Simulation summary

With rVV10, we obtain for TlPbI3 (Pm-3m) (remark: without LO-TO splitting) a highest zone-center phonon frequency of 98 cm-1.
In the lab, Nb (Im-3m) shows a = 3.307 Å (bcc, 298 K) and a density of 8.58 g/cm³ (298 K, from structural data). With DFT (PBEsol), we obtain for Nb a lattice constant a of 3.269 Å, a density of 8.834 g/cm³ and a mean distance to the nearest neighbour of 2.831 Å.
Calculations on InB2P3 (R3) ((11-20) biaxial strain, ε_∥ = +2%, ε_⊥ = 0) with DFT (PBE) yield a mean electron effective mass of 0.41 m_e.
Calculations on InGa2P3 (I-4m2) with DFT (PBEsol) yield a lattice constant a of 3.938 Å, a lattice constant c of 16.83 Å, a density of 4.417 g/cm³, a mean distance to the nearest neighbour of 2.394 Å, a shortest distance from Ga to its first shell of neighbours of 2.368 Å and a longest distance from Ga to its first shell of neighbours of 2.377 Å.
Calculations on RuSe2 (Pnnm) with DFT (PBEsol) yield a lowest optical phonon at the zone centre (negative if imaginary) of 125.7 cm⁻¹.
In the lab, Ge (Fd-3m) shows a bulk modulus of 77.2 GPa. Calculations on hexagonal-diamond Ge (2H diamond input geometry) with GFN1-xTB (tight binding) yield a bulk modulus of 70 GPa.
Calculations on cubic double perovskite ScPb2SbO6 ((001) biaxial strain, ε = +4.5%) with SevenNet-l3i5 (machine-learned potential) yield a volume of 14.6 Å³/atom.
With DFT-LDA, we obtain for ordered Sn0.5Ge0.5Te (P21/m) (remark: doubtful: the gap is so narrow that the bands may be inverted) a hole mass (harmonic mean over directions) of 0.093 m_e.
Calculations on GeS (R3m) ((0001) biaxial strain, ε = -0.75%) with DFT (PBE) yield an energy relative to the unstrained cell of 0.704 meV/atom and a mean in-plane stress, positive in tension of -0.718 GPa.
Calculations on ordered Si0.5Ge0.5 (P3m1) (under uniaxial strain of +1% in the [0001] direction) with DFT (PBEsol) yield a volume of 21.6 Å³/atom.
With MACE-MPA-0+D3(BJ) (machine-learned potential), we obtain for LaBiAl2O6 (P-3m1) a shear modulus (Hill average) of 28.43 GPa, a Young's modulus (Hill average) of 80.42 GPa, an elastic constant C11 of 151.8 GPa, an elastic constant C12 of 149.4 GPa, an elastic constant C13 of 144.4 GPa and an elastic constant C33 of 289.6 GPa.
Calculations on ordered Si0.5Ge0.5O2 (I41md) (under uniaxial strain of +1% in the [001] direction) with DFT (PBEsol) yield a mean transverse strain of -0.335 %.
Calculations on MnNi3O4 (P2/m) ((001) biaxial strain, ε_∥ = +2%, ε_⊥ = 0) with DFT (PBEsol) yield a density of states within about 0.4 eV of the Fermi level of 0.420 states/eV per atom, an energy relative to the unstrained cell of 9.737 meV/atom and a mean in-plane stress, positive in tension of 8.194 GPa.
With DFT (PBEsol), we obtain for GeSiN2O (P21) ((100) biaxial strain, ε = -3%) a hole mass (harmonic mean over directions) of 1.652 m_e.
With DFT (PBE), we obtain for a two-dimensional crystal of HfNI (ε_biax = +2% in plane) a lowest optical phonon at the zone centre (negative if imaginary) of 60.14 cm⁻¹.
Calculations on TiNbGe2 (Cmmm) ((001) biaxial strain, ε = -1.5%) with DFT (PBE) yield a density of states within about 0.2 eV of the Fermi level of 0.553 states/eV per atom, a mean Fermi velocity of 4.145 10⁵ m/s, an energy relative to the unstrained cell of 3.902 meV/atom and a mean in-plane stress, positive in tension of -2.566 GPa.
With PET-OMAD-S+D3(BJ) (machine-learned potential), we obtain for Cd3ZnSe4 (P21) a bulk modulus of 58 GPa.
Calculations on MnFe2Ni9 (P-3m1) ((0001) biaxial strain, ε = +3%) with MEAM (force field) yield an energy relative to the unstrained cell of 19.22 meV/atom and a mean in-plane stress, positive in tension of 8.448 GPa.
With MACE-MPA-0 (machine-learned potential), we obtain for Bi2RuFeO6 (R3) a volume of 13.0 Å³/atom.
Calculations on Sc2Si2O7 (P21/m) with r2SCAN meta-GGA yield a static dielectric constant of 12.7.
Calculations on InGa4AlN6 (Cm) with SevenNet-l3i5 (machine-learned potential) yield a formation energy of -0.55 eV/atom.
With MACE-MPA-0 (machine-learned potential), we obtain for YInAl2O6 (R32) an elastic constant C11 of -121.7 GPa, an elastic constant C12 of 621.7 GPa, an elastic constant C13 of 75.18 GPa, an elastic constant C33 of 295.4 GPa and an elastic constant C44 of 86.47 GPa.
With DFT (PBEsol), we obtain for monoclinic HfO2 (P21/c) a shortest distance from O to its first shell of neighbours of 2.033 Å and a longest distance from O to its first shell of neighbours of 2.218 Å.
Calculations on Zn3SSe2 (P-3m1) with DFT (PBEsol) yield a volume of 17.5 Å³/atom.
With DFT (PBEsol), we obtain for HfTi2NiSi4 (Pm) (under uniaxial strain of -1% in the [001] direction) a longest distance from Si to its first shell of neighbours of 2.788 Å and a mean transverse strain of 0.365 %.
With r2SCAN meta-GGA, we obtain for V3B4 (Immm) (+2% biaxial strain in the (010) plane, other dimensions held) a density of states within about 0.2 eV of the Fermi level of 0.399 states/eV per atom, an energy relative to the unstrained cell of 15.35 meV/atom and a mean in-plane stress, positive in tension of 14.06 GPa.
When unstrained AlP (F-43m) is measured, the Debye temperature is 687 K (300 K). With TPSS, we obtain for AlP (F-43m) (keeping the AlAs lattice) a Poisson's ratio (Hill average) of 0.157, a longitudinal speed of sound in a polycrystal of 7.308 km/s, a transverse speed of sound in a polycrystal of 4.663 km/s and an elastic Debye temperature of 534.6 K.
With DFT-LDA, we obtain for HfMn2 (P63/mmc) (-1% biaxial strain in the (11-20) plane) a strain normal to the (11-20) plane of 1.350 %.
With MACE-MPA-0 (machine-learned potential), we obtain for Cs4SnPb3Br12 (Im-3m) a lowest optical phonon at the zone centre (negative if imaginary) of -27.31 cm⁻¹.
With r2SCAN+rVV10, we obtain for TaFeGe (P-62m) ((0001)-layered antiferromagnetic order) a net magnetic moment of 0.00 μB/atom.
Calculations on Ti7Cu3Al4 (P4mm) (-3% biaxial strain in the (001) plane) with DFT (PBE) yield a lattice constant a of 2.732 Å, a lattice constant c of 28.14 Å, a density of 5.010 g/cm³, a mean distance to the nearest neighbour of 2.726 Å, a shortest distance from Al to its first shell of neighbours of 2.732 Å and a longest distance from Al to its first shell of neighbours of 2.854 Å.
Calculations on NbB2 (P6/mmm) (on the lattice of VB2) with PET-MAD-S 1.6 (machine-learned potential) yield an elastic constant C44 of 444.7 GPa, a Poisson's ratio (Hill average) of 0.248, a longitudinal speed of sound in a polycrystal of 10.95 km/s, a transverse speed of sound in a polycrystal of 6.342 km/s and an elastic Debye temperature of 1060 K.